Crystal  Space group  System  Method  Seebeck coefficient S at T = 600 K and doping concentration 1e+18 cm⁻³ [μV K⁻¹]  Seebeck coefficient S at T = 600 K and doping concentration 1e+19 cm⁻³ [μV K⁻¹]  Seebeck coefficient S at T = 600 K and doping concentration 1e+20 cm⁻³ [μV K⁻¹]  Seebeck coefficient S at T = 600 K and doping concentration 1e+21 cm⁻³ [μV K⁻¹]
Ca4P2Te  I-42d, tetragonal  mobile holes (h⁺)  r²SCAN + SOC  555  359  181  71